Simulation summary

Within r2SCAN, ordered Hf0.5Zr0.5CoH3 [No. 38] is found to have a Bader partial charge averaged over Hf sites of 1.91 e, a Bader partial charge averaged over Zr sites of 1.83 e, a Bader partial charge averaged over Co sites of -0.24 e and a Bader partial charge averaged over H sites of -0.54 e. Within r2SCAN, K3Ba2F8 [No. 65] is found to have a formation energy of -3.2 eV per atom.